[PBEsol ΔSCF on r2SCAN+rVV10 geometries] bare (111)-oriented copper surface, I atom (bonded to 3 Cu of the surface; one of 3 alike) of reacted SbI3 (split into Sb (on Cu) and 3 × I (on Cu)), coverage 1.14 per nm² (remark: not checked against measurements; other products may be lower): BE(I 3d5/2) + Φ(adsorbate-free surface) − BE(I 3d5/2, I bonded to Sb in SbI3 gas) = -1.81 eV
[ωB97M-V/C-PCM//B3LYP-D4] the aqueous cleavage of the Ge-O bond of GeF3-OGe(OH)3 (a cluster model of GeO2) by HF with H3O⁺, 3 further explicit waters, etchant at 1 mol/L, its parts already together, an alternative to the lowest path found, associative path (remark: this method missed its lab check; rough, as a constrained structure stands in for a saddle): Gibbs energy of activation at 25 °C taken as the largest increase from the reactants or any preceding minimum = 48.5 kJ/mol